Simulation summary

Within r2SCAN+rVV10, a surface Si atom (bonded to 2 Si and Ge, and to O of the adsorbate; 0.7 Å below the adsorbate-free surface's top heavy atom) beside intact adsorbed EtOH on clean Si₀.₅Ge₀.₅(100)-p(2×2) with buckled dimers (at a coverage of 0.82/nm²) (remark: one random arrangement of the alloy) is found to have a d_Si-Si of 2.36 angstrom, a bonded Si–Ge distance of 2.49 angstrom and a Si(surface)-O(adsorbate) bond distance of 1.90 angstrom.